| Compound | Space group | Case | Functional | Remark | Result |
|---|---|---|---|---|---|
| molybdenum phosphide (MoP) | P-6m2, hexagonal | N bound to the Mo vacancy, N coordination: 3 P + 1 Mo, incl. E_f of the Mo vacancy, μ_N from N2(g), μ_Mo from elemental Mo | PBEsol on rescaled r2SCAN geometries | not checked against measurements | E_sol (no ZPE) 3.64 eV; solution energy E_sol with r²SCAN ZPE 3.66 eV |
| alpha-Al2O3 | - | substitutional sodium impurity at the aluminum site, charge -2, C3 symmetry, atom: the defect's Na, with 6 O as neighbours | HSE06 at r2SCAN's lattice | - | ωE (stiffest axis, all other atoms clamped) 419 cm⁻¹ |
| H interstitial near the SiO2/GaN(1-100) interface | - | 0.9 Å into the amorphous SiO2 from interface 2, bonded to 1 O at charge +1, bonded to 1 Si at charge -1, Fermi level at the VBM of GaN, against H2 molecules | HSE06 | one site in one model; not checked against measurements | ΔHf (q = +1) -2.47 eV |
| c-BAs | - | substitutional rhenium impurity at the boron site | HSE06 | spin-orbit coupling matters here, and is left out; less sure for a partly filled d or f shell; a charge may not be stable | ε(-/0) − Ev 1.81 eV; Ec − ε(-/0) 0.02 eV |
| C atom in an interstitial position near the boundary between nitrided SiO2 and 4H-SiC polar faces | - | 1.8 Å into the amorphous SiO2 from interface 1, the Si face, (0001), of 4H-SiC against nitrided SiO2, bonded to 1 C + 1 H at charge +2, bonded to 1 C + 2 Si at charge -2 | TASK | one site in one model; one charge is only metastable; not converged with the cell's size; the same calculation in HSE06 missed its lab check | Et − Ev (-1/-2), 4H-SiC 3.15 eV |
| reaction AlH(CH3)2* → Al(CH3)2* + H* on Al-terminated RuAl(100) precovered with 1.9 tmm per nm² | - | 1.07 nm² cell, tmm: trimethylenemethane | RPBE//rev-vdW-DF2 | - | barrier height from the adsorbed reactant to the transition state 1.47 eV; reverse reaction barrier with respect to separately adsorbed products 0.64 eV; transition-state level on the energy profile, with the gas-phase reactant as zero 0.45 eV; transition-state energy relative to that on the clean surface, both referenced to the gas phase 0.74 eV |
| As vacancy near the pseudomorphic Al0.25Ga0.75As/GaAs(001) interface | - | d = 9.2 Å from interface 1 into GaAs, NN: 4 Ga | HSE06 | one site in one model; the defect moves or rebonds away from this site; not converged with the cell's size; this method missed its lab check; includes rebonding | mass-weighted atomic displacement on charge capture or emission, ΔQ (-1/-3) 21.5 amu^½ Å |
| SiOₓ glass (x = 1.75, simulated as Si40O70) | - | reaction Si-O + HCl → Si-Cl + H-O of one molecule with one Si-O bond, for cleavage of one representative 1.62 Å bond between the attacked Si, bound to 3 O and 1 Si, and the leaving O, bridging 2 Si at 156° | rev-vdW-DF2 on r2SCAN+rVV10 geometries | not checked against measurements; the glass is a bond-switching model | energy of the pre-reaction complex relative to the gas-phase molecule and the bare glass 1.03 eV |
| initially bare MgO(100) after replacing 2.8 O per nm² with S | - | reaction O(surface) + H2S(g) → S(surface) + H2O(g), periodic surface cell, 1.41 nm² in area | RPBE//r2SCAN+rVV10 | not checked against measurements | ΔEr averaged over coverage from 0 to this value 0.40 eV; mean energy change of the reaction on going from 0.7 nm⁻² to this coverage 0.45 eV |
| amorphous In-Zn oxide (In:Zn = 2:1) | - | O atom (bonded to 3 In and 1 Zn; 3.68 Å from the defect) at an O vacancy with one H 2.5 Å away (charge -1; as H on metal; the missing O was bonded to 4 In; the metals nearest to the vacant site are In at 1.6 Å, In at 1.9 Å, In at 2.4 Å, In at 2.6 Å and Zn at 3.6 Å) | r2SCAN | such values missed their lab check; a learned potential made the glass; it may ionize in a larger cell; metals trap two of the electrons, and in HSE06 such forms are almost never as stable as charge +1 | ¹⁷O quadrupole coupling constant (C_Q) 2.00 MHz; EFG asymmetry parameter η 0.27 |
| a rearranged form of bare monoclinic HfO2(001), after adsorbing 11.4 HBr per nm² | - | 1.05 nm² cell | r2SCAN+rVV10 | a rebuilt layer, which a real surface needn't reach | mean Bader charge before the modification, lifted surface O bonded to 2 H of the added atoms -1.25 e; average Bader atomic charge after the modification, for lifted surface O bonded to 2 of the added H -1.26 e; average length of the intact O–Hf back bonds before surface modification (lifted surface O bonded to 2 added H) 1.923 Å; average length of the intact O–Hf back bonds after surface modification (lifted surface O bonded to 2 added H) 2.190 Å |
| free-standing ZrO2 slab (parent phase: tetragonal P42/nmc, orientation: (110), cation layers: 6) | - | orientation given for a 3.6 × 3.6 × 5.2 Å bulk cell, 1 × 2 nitrogen atoms replacing 1 × 3 oxygen atoms per 26 Å² cell on each face | one-shot HSE06 on r2SCAN+rVV10 orbitals and geometries | not checked against measurements; it may have no barrier to the lower form; only metastable; the k-mesh can miss a band edge | average bulk-based EA of the two surfaces 3.21 eV |
| second transition state in the aqueous cleavage of the Si-O bond of Si(CH2Cl)(CH3)2-OSiH3 (a cluster model of a silylated oxide or low-k film) by OH⁻ | - | 3 further explicit waters, etchant at 1 mol/L, associative path; at this point: Si-O breaks | ωB97M-V/SMD//B3LYP-D4 | - | Wiberg bond order (WBO) of the silicon–oxygen bond to the leaving group 0.14; charge of the central Si in Knizia's intrinsic atomic orbital scheme 1.53 e; IAO charge on the leaving O -1.07 e |
| a shorted capacitor of polar (Pca21) Hf0.5Zr0.5O2 (001) between W(110) electrodes | - | 8 cation planes thick, ordered alloy, bcc W strained to fit the film, abrupt single-domain model, polarization counted from cubic fluorite, with Ti in place of the metal of the electrode's first plane at its top interface, at the top electrode | r2SCAN+rVV10 | this method missed its lab check; a band edge is near the Fermi level in r2SCAN+rVV10, so carriers may spill into the film; electrons in the film probably pin an interface's barrier; includes any change in the interface's bonding | switching-induced shift of the electron injection barrier (P away from minus toward the electrode) 0.89 eV |
| hydrogen-terminated (100) surface of Si0.5Ge0.5 in the 2×1 reconstruction, each dimer atom singly capped, following adsorption of 19.6 oxygen atoms per square nanometer | - | removal of one surface atom as SiO(g), periodic surface cell, 1.23 nm² in area | r2SCAN+rVV10 | not checked against measurements; a rebuilt layer, which a real surface needn't reach; an upper bound; one random arrangement of the alloy | lowest removal energy found among the sites, with any ligands supplied by the surface 5.91 eV |
| reaction AlCpI2* → AlCpI* + I* on Al-terminated Ni2Al3(10-11) | - | - | optB88-vdW//rev-vdW-DF2 | this method puts whole depositions too far uphill; an adsorbate's ring lies on the surface, and has nearly left its metal | energy of reaction with all species adsorbed separately -0.26 eV |
| one Sn interstitial in organosilicate glass (SiCOH) with one CH3 per Si | - | 0 charge state, average over supercells | r2SCAN | the glass is a bond-switching model | atoms-in-molecules charge of Sn in the pre-migration state 0.95 e; net spin moment at the initial site of the migration path 0.0 μ_B; dNN(Sn) in the initial state of migration 1.79 Å; strain energy of the glass in the initial state of migration 4.99 eV |
| α-cristobalite SiO2(101) with 4.9 single silanols per nm² | - | band of the O-H stretch of OH bonded to Si (one mode per cell) at the reacting site before the step Ta-O-H* + HfCl4 → Ta-O-HfCl3* + HCl (earlier: TaCl5 binds at O-H and loses Cl as HCl, then H2O replaces the grafted group's Cl with OH, releasing HCl (four times)), 1.6 nm² cell | r2SCAN+rVV10 | - | mean length of the bonds involved in the stretch 0.964 Å; k∥ (Cartesian, interatomic, along the bond) 48.9 eV/Å² |
| α-PdCl2(110) | - | reaction Pd(CF3COO)* + Cl* → Pd vacancy + PdCl(CF3COO)(g) at a top Pd atom (originally bonded to 4 Cl), periodic surface cell, 1.55 nm² in area | r2SCAN+rVV10 | not checked against measurements | energy cost of releasing the etch product from the surface into the gas phase 4.77 eV |
| W(CH3)6 + N2H4 → W(NH2NH)(CH3)5 + CH4 (gas-phase protonolysis) | - | - | transition-state theory with Eckart tunneling on ωB97M-V//ωB97X-D3(BJ) | this method missed its lab check on rates | log10 P_rxn (per collision, T = 100 °C, high-pressure limit) -14.7; log10 P_rxn (per collision, T = 200 °C, high-pressure limit) -13.2; log10 P_rxn (per collision, T = 300 °C, high-pressure limit) -12.1; log10 P_rxn (per collision, T = 400 °C, high-pressure limit) -11.3 |
| the gas-phase protolysis PtF6 + HN(CH3)2 → Pt(N(CH3)2)F5 + HF | - | - | PBE0-D3(BJ)//ωB97X-D3(BJ) | the same calculation in ωB97M-V missed its lab check on transition metals' reaction enthalpies; spin-contaminated; a species has a lower, rearranged form; strong spin-orbit coupling is left out | enthalpy of reaction at 298 K -307.2 kJ/mol |
| Ge adatom on Ag(111) | - | - | transition-state theory on RPBE with r2SCAN+rVV10's prefactor | the same calculation in r2SCAN+rVV10 missed its lab check on barriers; only a scale, as the barrier is under 3 kT | site-to-site jump frequency per path along the easiest direction at 25 °C 2.2e+11 s⁻¹; site-to-site jump frequency per path along the easiest direction at 100 °C 3.4e+11 s⁻¹; site-to-site jump frequency per path along the easiest direction at 250 °C 5.6e+11 s⁻¹; site-to-site jump frequency per path along the easiest direction at 400 °C 7.4e+11 s⁻¹ |
| intermediate formed when Hf(CH3O)2(CH3)2 undergoes gas-phase ligand exchange with Al(CH3)3 to yield Hf(CH3O)(CH3)3 and Al(CH3O)(CH3)2 | - | spin singlet, original and newly formed bonds coexisting | ωB97X-D3(BJ) | - | ΔS with respect to the free reactants at 298 K and 1 bar -207.6 J/(mol K); net charge of the first reactant fragment from Hirshfeld population analysis 0.10 e |
| bare bixbyite Y2O3(111) | - | reaction YCl3(NH3)2* + 3 H* (on O) → Y vacancy holding 3 H + YCl3(NH3)2(g) at a top Y atom (originally bonded to 5 O), 1.94 nm² cell | HSE06-D3(BJ)//r2SCAN+rVV10 | not checked against measurements; a state may be metastable | energy cost of releasing the etch product from the surface into the gas phase 5.91 eV |